Computed values

## aqueous oxidation of the Si-H bond of Si(OSiH3)(SiH3)2-H (a cluster model of silicon's native oxide) by HO2⁻, 3 further explicit waters, etchant at 1 mol/L, multistep oxidation
PBE0-D3(BJ)/SMD//B3LYP-D4 results
remark: this method missed its lab check
ΔG_RC relative to isolated reactants (T = 25 °C): 22.3 kJ/mol
G(adduct intermediate) − G(separated reactants) at 25 °C: 2.6 kJ/mol
Gibbs free energy of TS2 (H–O bond formation, Si–H and O–O bond cleavage) relative to the separated reactants at 25 °C: 43.2 kJ/mol
Gibbs free energy of the product complex relative to the separated reactants at 25 °C: -443.5 kJ/mol

## gas-phase dissociative electron attachment e⁻ + SiMe2(OH) → SiMe(OH) + CH3⁻
B2GP-PLYP-D3(BJ)//ωB97X-D3(BJ) results
remark: not checked against measurements
thermodynamic threshold (T = 0 K): 2.27 eV

## Si(100)-(2×1), with one H on each dimer atom, reaction Si(nPr)(OMe)3 → Si(nPr)(OMe)2* + OMe* (opening one of the surface's Si-Si bonds; Si(nPr)(OMe)3 = trimethoxy(propyl)silane), 1.18 nm² cell, gas at 10 Pa
transition-state theory on HSE06-D3(BJ)//r²SCAN+rVV10 results
remark: r2SCAN+rVV10 missed its lab check on sticking probabilities; with estimated vibrations
lg(k/s⁻¹) for the reaction starting from the adsorbed state, 250 °C: -7.6

## amorphous Al2O3 with 7.2 OH per nm², reaction O-H* + HfCp2Me2 → O-Hf(C5H5)2Me* + CH4 (HfCp2Me2 = bis(cyclopentadienyl)dimethylhafnium), 1.11 nm² cell, gas at 10 Pa
transition-state theory on optB88-vdW//r²SCAN+rVV10 results
remark: r2SCAN+rVV10 missed its lab check on sticking probabilities; one patch of a glass that a learned potential made; the slab has a lower form
decadic logarithm of the reverse reaction rate constant, k in s⁻¹, at 250 °C: -8.5
log10 of the reactive sticking coefficient at 250 °C: 0.0